Task: estimate the r²SCAN+rVV10 result for Ga3AsTe3 [Cm].
Answer: shear modulus 27 GPa and Young's modulus 67 GPa

Task: estimate the DFT-r2SCAN result for Cu2GaAlS4 [I-4].
Answer: volume 18.5 Å³/atom